formula  symmetry  case  functional  remark  surface energy σ [J m⁻²]
UN2  Fm-3m  (111) surface plane, 18.1 Å film  rSCAN  doubtful: it includes the strain energy of another functional's geometry  1.11